## Sr2BiAlO6 [Fm-3m]
r²SCAN results
electrons per atom (filled shells, O 2p): 5.2
band centre from the valence band top (filled shells, O 2p): -2.10 eV

## Cs3Ca4F12 [Im-3m]
r²SCAN results
states at the Fermi level: 0.87 per eV per atom

## orthorhombic Co3FeLa2 [Cmcm]
r²SCAN results
nearest neighbours (Co–Co): 2.40 Å
nearest neighbours (Fe–Co): 2.49 Å
nearest neighbours (La–Co): 2.99 Å

## orthorhombic BaCuSe2TeY [Cmcm]
r2SCAN+rVV10 shifted to the HSE06 gap results
refractive index at 589 nm (along a): 2.89
refractive index at 589 nm (along b): 2.79
refractive index at 589 nm (along c): 2.92

## monoclinic Li2O3Pb2 [P21/c]
HSE06 results
calculated band gap: 2.93 eV

## triclinic C20H16N2O8 [P-1]
r2SCAN+rVV10 results
distance to the next valence band: 0.25 eV

## monoclinic Bi5Cu2O12 [C2/m]
r²SCAN results
formation energy: -0.96 eV per atom

## triclinic C30H28N4 [P-1]
HSE06 results
calculated band gap: 3.95 eV